{"formula": "CdErCsTe3", "sg": "Cmcm, no. 63", "case": "erbium-on-cadmium antisite defect, in the growth environment that most promotes this defect", "xc": "r²SCAN+rVV10 with HSE06 band edges", "remark": "further charges may be stable", "formation energy at the VBM for charge state +1 [eV]": 0.05, "formation energy at the VBM for charge state -1 [eV]": 4.09}
{"formula": "Ta2VF12", "sg": "P-1", "case": "(011) surface, ending in F over F and F, from the bulk band edges", "xc": "HSE06", "conduction band minimum below the vacuum level [eV]": 3.80}
{"formula": "Ti2CN", "sg": "P4/mmm", "case": "(110) surface, ending in Ti2CN over Ti2CN", "xc": "r2SCAN", "half the trace of the surface stress tensor (tensile positive) [N/m]": 3.8}
{"formula": "eta carbide (Fe2C)", "case": "neutral carbon monovacancy, μ_C at the C-rich limit", "xc": "r2SCAN", "formation energy [eV]": -0.53}
{"formula": "ZrMo2O8", "sg": "C2/m", "case": "Co on Zr's site", "xc": "r²SCAN+rVV10 with HSE06 band edges", "remark": "further charges may be stable", "zero-phonon transition energy for hole capture by the q = -2 defect [eV]": 2.53, "reorganization energy for hole capture by the q = -2 defect [eV]": 0.61, "average vibrational quantum for hole capture by a center of charge -2 [meV]": 83, "lower limit of the Huang-Rhys parameter for hole capture at q = -2": 7.4, "classical barrier for nonradiative hole capture in charge state -2 [eV]": 1.52, "emission peak energy for radiative hole capture in charge state -2 [eV]": 1.92}
{"formula": "neodymium oxide chloride", "sg": "P4/nmm, no. 129", "case": "oxygen self-interstitial", "xc": "r²SCAN with HSE06 band edges", "zero-phonon transition energy for hole capture by the q = -1 defect [eV]": 3.17, "reorganization energy for hole capture by the q = -1 defect [eV]": 1.92, "average vibrational quantum for hole capture by a center of charge -1 [meV]": 30, "lower limit of the Huang-Rhys parameter for hole capture at q = -1": 63.4, "classical barrier for nonradiative hole capture in charge state -1 [eV]": 0.20, "emission peak energy for radiative hole capture in charge state -1 [eV]": 1.24}
{"formula": "eta-AuSn4", "sg": "Ccce", "case": "dilute Mg solute", "xc": "r2SCAN", "remark": "it replaces Sn; with a chemical potential of 0.0 eV for the replaced atom", "solution enthalpy referenced to the pure solute element [eV]": -0.68}
{"formula": "SrCu2GeS4", "sg": "P3221", "case": "(10-10) surface, ending in S over S and Sr, from the bulk band edges", "xc": "HSE06", "E_vac − E_VBM [eV]": 5.55}
{"formula": "Y2CuS2O14Te2(010)", "sg": "P-1, no. 2", "case": "outermost layer O, subsurface O and Te", "xc": "r2SCAN", "surface relaxation Δz of the outer O atoms (relative to the slab center, outward positive) [Å]": -0.17}
{"formula": "ZnAl2O4 spinel", "sg": "Fd-3m", "case": "Er on Zn's site, in the growth that favours it most", "xc": "r²SCAN with HSE06 band edges", "formation energy at the VBM for charge state +1 [eV]": -1.98, "formation energy at the VBM for charge state 0 [eV]": 3.94}
{"formula": "AgCaPO4(112)", "sg": "Cmcm, no. 63", "case": "outermost layer O, subsurface O", "xc": "r2SCAN", "half the trace of the surface stress tensor (tensile positive) [N/m]": 1.4}
{"formula": "CrNiNa2F7(011)", "sg": "Imma, no. 74", "case": "outermost layer F (out of 3 F), subsurface F, from the bulk band edges", "xc": "r²SCAN+U", "E_vac − E_VBM [eV]": 8.01}
{"formula": "hexagonal La2O3", "sg": "P-3m1", "case": "O vacancy", "xc": "r2SCAN", "(2+/+) thermodynamic transition level above the valence band edge [eV]": 2.99, "(+/0) thermodynamic transition level above the valence band edge [eV]": 3.49, "(0/2−) thermodynamic transition level above the valence band edge [eV]": 4.17}
{"formula": "NiMg4O5", "sg": "C2/m, no. 12", "xc": "r²SCAN+U", "calculated Eg (direct) [eV]": 4.56}
{"formula": "CdCON2H4Cl2", "sg": "P-1, no. 2", "case": "silicon substituting for nitrogen, 2i site, fractional coordinates 0.23, 0.84, 0.42, in equilibrium with the competing phases the host would decompose into", "xc": "r²SCAN+rVV10 with HSE06 band edges", "formation energy at the VBM for charge state +1 [eV]": 5.02, "formation energy at the VBM for charge state 0 [eV]": 8.47, "formation energy at the VBM for charge state -1 [eV]": 11.38}
{"formula": "TiHfP(10-10)", "sg": "P-62m, no. 189", "case": "outermost layer Hf, subsurface P", "xc": "r2SCAN", "E_vac − EF [eV]": 3.91}
{"formula": "SnCa2SrTe4(111)", "sg": "P2/m, no. 10", "case": "outermost layer SnCa2SrTe4, subsurface SnCa2SrTe4", "xc": "r²SCAN+rVV10", "surface relaxation Δz of the outer Sr atoms (relative to the slab center, outward positive) [Å]": 0.00, "surface relaxation Δz of the outer Ca atoms (relative to the slab center, outward positive) [Å]": -0.14, "surface relaxation Δz of the outer Sn atoms (relative to the slab center, outward positive) [Å]": -0.16}
{"formula": "TiMgN2(11-26)", "sg": "R-3m, no. 166", "case": "outermost layer N, subsurface MgTi", "xc": "r2SCAN", "specific surface energy [J m⁻²]": 2.13}
{"formula": "Ag", "sg": "Fm-3m", "xc": "r2SCAN", "formation enthalpy [eV/atom]": 0.00}
{"formula": "Heusler AlMnRh2(111)", "case": "outermost layer Rh, subsurface Al", "xc": "r2SCAN", "E_vac − EF [eV]": 4.41}
{"formula": "SnAg3P7(100)", "sg": "P21/m, no. 11", "case": "outermost layer Ag2Sn, subsurface 3 P, from the bulk band edges", "xc": "HSE06", "conduction band minimum below the vacuum level [eV]": 4.06}
{"formula": "Cu2Ga2Te3S", "sg": "C2", "case": "Cu on Ga's site, in the growth that favours it most", "xc": "r²SCAN+rVV10 with HSE06 band edges", "formation energy at the VBM for charge state 0 [eV]": 0.95, "formation energy at the VBM for charge state -1 [eV]": 1.09, "formation energy at the VBM for charge state -2 [eV]": 1.53}
{"formula": "indium gallium zinc oxide", "sg": "P2/m, no. 10", "case": "silicon–zinc complex (Si_Ga–Zn_Ga), ordered alloy structure", "xc": "r2SCAN", "minimum energy found with respect to the nearest pair for charge 0 and defect–defect distance 4.51 Å [eV]": 0.13, "minimum energy found with respect to the nearest pair for charge 0 and defect–defect distance 4.61 Å [eV]": 0.20}
{"formula": "Y2SrS4", "sg": "Cmcm, no. 63", "case": "chlorine substituting for sulfur, Wyckoff site 4c, atomic coordinates 0, 0.45, 0.25", "xc": "r²SCAN+rVV10 with HSE06 band edges", "(+/0) thermodynamic transition level above the valence band edge [eV]": 2.22, "(+/0) thermodynamic transition level below the conduction band edge [eV]": 0.02}